Computed values

| compound | case | method | remark | binding energy E_b of the silicon 2p3/2 level with respect to the vacuum level of the surface without adsorbates (calibrated to one measured line) [eV] | binding energy offset of the silicon 2p3/2 photoemission peak from the substrate's own peak [eV] |
|---|---|---|---|---|---|
| bare Si(100), with buckled dimers (p(2×2)) | surface Si atom (bonded to 3 Si, and to N of the adsorbate; 0.4 Å below the adsorbate-free surface's top heavy atom; one of 2 alike) beside intact adsorbed Zr(NMe2)4, coverage 0.85 per nm² | PBEsol ΔSCF on r2SCAN+rVV10 geometries | its lab check passed, but had no case like this | 104.77 | 0.43 |
| OH-terminated α-cristobalite SiO2(101) bearing 4.9 single Si–OH groups per square nanometer | Si atom (in Cl2HOSi; bonded to O and 2 Cl, and to O of the surface) of the adsorbed product of the step O-SiCl3* + H2O → O-SiCl2(OH)* + HCl (earlier: SiCl4 binds at O-H and loses Cl as HCl), coverage 0.61 per nm² | PBEsol ΔSCF on r2SCAN+rVV10 geometries | its lab check passed, but had no case like this; the product may have lower forms | 108.85 | 0.45 |